Computed values

Q: What does DFT-HSE06 give for a neutral silicon interstitial (Si<sub>i</sub>) in hexagonal Ni<sub>2</sub>ScSi [P6<sub>3</sub>/mmc] (32-site supercell, all Δμ = 0 relative to the elemental phases) (remark: doubtful: it includes the strain energy of another functional's geometry)?
A: The formation enthalpy is -0.1 eV.

Task: estimate the DFT-r2SCAN result for a neutral Sc vacancy (site 2 of 2) in LiSc2BiO6 [R3] (40-atom cell, from the pure elements).
Answer: formation enthalpy 13.3 eV

Q: What does SevenNet-0 (machine-learned potential) give for a neutral arsenic monovacancy (V<sub>As</sub>) in hexagonal SnHf<sub>4</sub>C<sub>2</sub>As [P-6m2] (32-site supercell, all Δμ = 0 relative to the elemental phases)?
A: The formation enthalpy is 1.8 eV.

Task: estimate the r²SCAN+rVV10 result for neutral interstitial carbon (C<sub>i</sub>) in rhombohedral Y<sub>8</sub>SbTe<sub>4</sub>Se<sub>3</sub> [R-3m] (32-site supercell, all Δμ = 0 relative to the elemental phases) (remark: doubtful: it includes the strain energy of another functional's geometry).
Answer: formation enthalpy 1.7 eV